Computed values

the (10-10) GaN surface (5.5 Å film) was studied in DFT-PBE (remark: doubtful: it includes the strain energy of another functional's geometry), where its surface energy equals 1.5 J/m2.
Within DFT-PBEsol, the (10-10) HfTi2N3 surface (P-3m1) (10.6 Å film) is found to have a surface energy of 2.9 J/m2.
the (101) YB2C2 surface (P4/mbm) (5.8 Å film) was studied in DFT (r2SCAN) (remark: doubtful: it includes the strain energy of another functional's geometry), where its surface energy equals 2.0 J/m2.
the (100) Ti2Mo2CN surface (I-4m2) (8.5 Å film) was studied in DFT (r2SCAN), where its surface energy equals 2.0 J/m2.